Calculated properties

[r2SCAN] W2C3 (Imm2): D(E) averaged from about 0.4 eV below to about 0.4 eV above E_F = 0.343 states/eV per atom
[optB88-vdW] MnAl12 (Im-3), Co substituting for Al, 4.17% Co: D(E) averaged from about 0.4 eV below to about 0.4 eV above E_F = 0.458 states/eV per atom
[SOGGA] CaCu2O3 (Pmmn, No. 59), gallium dopant on a copper site, 1 out of 16: D(E) averaged from about 0.4 eV below to about 0.4 eV above E_F = 0.299 states/eV per atom
[r2SCAN] CaZn2Al2 (P4/nmm, No. 129), tin dopant on a zinc site (5-fold site), 5% Sn-doped: D(E) averaged from about 0.4 eV below to about 0.4 eV above E_F = 0.312 states/eV per atom
[PBEsol] ScZrP2 (P4/mmm), B substituting for P (next to 2 Sc and 4 Zr), 1 in 16: D(E) averaged from about 0.4 eV below to about 0.4 eV above E_F = 0.307 states/eV per atom
[HSE06] Zn3GaO4 (I-42m, No. 121): D(E) averaged from about 0.4 eV below to about 0.4 eV above E_F = 0.088 states/eV per atom
[PBEsol] Ti2NbAl3 (P-3m1): D(E) averaged from about 0.4 eV below to about 0.4 eV above E_F = 0.681 states/eV per atom
[r2SCAN+D3(BJ)] Ti8AlS9 (Cc, No. 9), intermediate pair configuration: D(E) averaged from about 0.4 eV below to about 0.4 eV above E_F = 0.356 states/eV per atom
[SOGGA] Ra2VNbO6 (I4/mmm, No. 139), lanthanum dopant on a radium site, 1 out of 6 (remark: not the ground state): D(E) averaged from about 0.4 eV below to about 0.4 eV above E_F = 0.373 states/eV per atom, degree of spin polarisation around E_F = 37.44 %, total spin magnetic moment of the cell = 4.185 μB, largest on-site spin moment = 1.531 μB
[r2SCAN] NbV4In (F-43m, No. 216), neutral antisite niobium on the indium sublattice, simulation box of 24 atoms: D(E) averaged from about 0.4 eV below to about 0.4 eV above E_F = 1.115 states/eV per atom
[PBEsol] ScRuPtSn (I-4m2, No. 119), antimony dopant on a tin site, 1 out of 8: D(E) averaged from about 0.4 eV below to about 0.4 eV above E_F = 0.312 states/eV per atom
[HSE06] Au3In2Sn (P21/m, No. 11): D(E) averaged from about 0.4 eV below to about 0.4 eV above E_F = 0.271 states/eV per atom
[HISS] TaNb12Sb3 (Pmmm, No. 47): D(E) averaged from about 0.4 eV below to about 0.4 eV above E_F = 0.479 states/eV per atom
[r2SCAN] Ca2Cu4Si3P (P4mm, No. 99), neutral copper vacancy defect (next to 2 P and 2 Si), simulation box of 30 atoms: D(E) averaged from about 0.4 eV below to about 0.4 eV above E_F = 0.271 states/eV per atom
[vdW-DF2] 1T-TiSe2: D(E) averaged from about 0.4 eV below to about 0.4 eV above E_F = 0.358 states/eV per atom
[r2SCAN] La3Pd (Cmcm, No. 63): D(E) averaged from about 0.4 eV below to about 0.4 eV above E_F = 1.267 states/eV per atom
[HISS] SrCa2Zn2 (P4/mbm, No. 127), cadmium dopant on a calcium site, 25% Cd-doped: D(E) averaged from about 0.4 eV below to about 0.4 eV above E_F = 0.580 states/eV per atom
[r2SCAN] Nb2CSSe, neutral selenium vacancy defect in a sheet, simulation box of 35 atoms: D(E) averaged from about 0.4 eV below to about 0.4 eV above E_F = 0.291 states/eV per atom
[PBEsol] HfNb2WN2 (P4mm): D(E) averaged from about 0.4 eV below to about 0.4 eV above E_F = 0.676 states/eV per atom
[PBEsol] YGa6 (P4/nbm, No. 125), neutral gallium vacancy defect (3-fold site), simulation box of 28 atoms: D(E) averaged from about 0.4 eV below to about 0.4 eV above E_F = 0.311 states/eV per atom
[r2SCAN+rVV10+SOC] A15 V3Pd (Pm-3n, No. 223): D(E) averaged from about 0.4 eV below to about 0.4 eV above E_F = 1.258 states/eV per atom
[optB88-vdW] BaPtAl2 (Cmcm, No. 63): D(E) averaged from about 0.4 eV below to about 0.4 eV above E_F = 0.526 states/eV per atom
[PBEsol] LaPdCuZn (R3m, No. 160), aluminum dopant on a zinc site, 1 out of 8: D(E) averaged from about 0.4 eV below to about 0.4 eV above E_F = 0.606 states/eV per atom
[HSE06+D3(BJ)] Pd3Se4 (R-3m, No. 166): D(E) averaged from about 0.4 eV below to about 0.4 eV above E_F = 0.297 states/eV per atom